Calculated properties

| Crystal | Space group | Theory | Result |
|---|---|---|---|
| Mg2SeS | R-3m | DFT-HSE06 | computed smallest direct gap 3.71 eV; computed band gap with SOC 2.75 eV; computed direct band gap with SOC 3.60 eV |
| LiGaCrO$_4$ | No. 15 | DFT-HSE06 | computed smallest direct gap 2.27 eV |